DFT results

When the reaction RuO(Cp)* → Ru(Cp)* + O* on Ru(0001) is calculated with harmonic transition-state theory on rev-vdW-DF2 (remark: this method missed its lab check on barriers), the log10 of the forward rate constant in s⁻¹ (200 °C) is 11.2, the log10 of the forward rate constant in s⁻¹ (300 °C) is 11.5, the log10 of the forward rate constant in s⁻¹ (400 °C) is 11.7 and the log10 of the backward rate constant in s⁻¹ (300 °C, per site at unit coverages) is 5.3.